{"formula": "rhombohedral calcium titanium phosphate", "sg": "R-3, No. 148", "case": "neutral missing P atom (V_P), P-rich", "xc": "r²SCAN", "defect formation enthalpy ΔHf [eV]": 12.16}
{"formula": "tetragonal AlGaMn(101) slab", "sg": "P42/mmc, No. 131", "case": "top layer 2 Ga, then Mn", "xc": "r²SCAN", "vacuum work function [eV]": 4.57}
{"formula": "tetragonal lanthanum copper oxyselenide", "sg": "P4/nmm, No. 129", "case": "Zr dopant on a La site (Zr_La)", "xc": "r2SCAN with HSE06 band edges", "remark": "further charges may be stable", "zero-phonon line (ZPL) for hole capture at q = 0 [eV]": 1.83, "lattice relaxation energy for hole capture by the 0 charge state [eV]": 0.41, "mean phonon energy of the q → q + 1 hole-capture transition with q = 0 [meV]": 56, "lower limit of the Huang-Rhys parameter for hole capture at q = 0": 7.4, "classical nonradiative hole-trapping barrier (defect charge 0 before capture) [eV]": 1.22, "photoluminescence peak energy for radiative recombination of a valence-band hole with the defect in charge state 0 [eV]": 1.42}
{"formula": "tetragonal AlZn2CuS4", "sg": "I-42m, No. 121", "case": "Li dopant on a Zn site (Li_Zn)", "xc": "r2SCAN with HSE06 band edges", "remark": "further charges may be stable", "E_ZPL (electron capture, initial charge 0) [eV]": 2.53, "Franck–Condon relaxation energy on electron trapping by the 0 charge state [eV]": 0.19, "average phonon energy for electron capture in charge state 0 [meV]": 36, "lower-bound estimate of the Huang–Rhys parameter S for electron trapping in charge state 0": 5.2, "classical barrier for electron capture by multiphonon emission at a center of charge 0 [eV]": 7.40, "PL peak position for radiative electron capture by the 0 charge state [eV]": 2.35}
{"formula": "tetragonal tin monoxide", "case": "diffusion of interstitial Ta, triply positive", "xc": "HSE", "remark": "r2SCAN's barrier changed by +0.70 eV from the smaller supercell to the larger, so it may not be converged in the cell's size", "ΔEm for migration in the (0 0 1) plane [eV]": 1.96}
{"formula": "triclinic GeAt4O12", "sg": "P-1, No. 2", "case": "Ge on the At site (Ge_At), site 2i at 0.01 0.72 0.33", "xc": "r2SCAN with HSE06 band edges", "(+/−) transition level above the valence band [eV]": 0.74, "(+/−) transition level below the conduction band [eV]": 2.56, "(−/2−) double acceptor level above the valence band [eV]": 2.23, "(−/2−) double acceptor level below the conduction band [eV]": 1.08, "(2−/3−) triple acceptor level above the valence band [eV]": 2.33, "(2−/3−) triple acceptor level below the conduction band [eV]": 0.98}
{"formula": "MoSe1.943O0.057", "sg": "R3m", "case": "random alloy", "xc": "HSE", "theoretical band gap including spin-orbit coupling [eV]": 1.42, "theoretical Eg (direct) [eV]": 1.91, "theoretical Eg bowing factor [eV]": 0.25}
{"formula": "orthorhombic Al2Cs2As2O7(010) slab", "sg": "Imm2, No. 44", "case": "top layer a half layer of Cs2O, then AlO", "xc": "r²SCAN", "vertical relaxation of surface oxygen (negative towards the centre of the slab) [Å]": -0.16, "vertical relaxation of surface cesium (negative towards the centre of the slab) [Å]": 0.07}
{"formula": "orthorhombic CuBiLa2S5(101) slab", "sg": "Pnma, No. 62", "case": "top layer LaS, then Bi", "xc": "r²SCAN", "vertical relaxation of surface lanthanum (negative towards the centre of the slab) [Å]": -1.32, "vertical relaxation of surface sulfur (negative towards the centre of the slab) [Å]": -0.30}
{"formula": "triclinic C20H14O2", "sg": "P-1, No. 2", "case": "Cl dopant on an O site (Cl_O)", "xc": "r2SCAN+rVV10 with HSE06 band edges", "remark": "further charges may be stable", "E_ZPL (electron capture, initial charge +1) [eV]": 2.27, "Franck–Condon relaxation energy on electron trapping by the +1 charge state [eV]": 0.15, "average phonon energy for electron capture in charge state +1 [meV]": 85, "classical barrier for electron capture by multiphonon emission at a center of charge +1 [eV]": 7.33, "PL peak position for radiative electron capture by the +1 charge state [eV]": 2.12, "PL FWHM (300 K, electron capture, initial charge +1) [eV]": 0.28}
{"formula": "orthorhombic molybdenum nickel boride(011) slab", "case": "top layer a half layer of Ni, then MoB", "xc": "r²SCAN", "surface energy [J/m^2]": 3.46}
{"formula": "CaLa2Se3", "sg": "P-3m1", "case": "(10-10) surface, ending in Se (out of LaSe) over La (out of LaSe) and CaSe", "xc": "r2SCAN+rVV10", "vertical relaxation of surface selenium (negative towards the centre of the slab) [Å]": -0.26}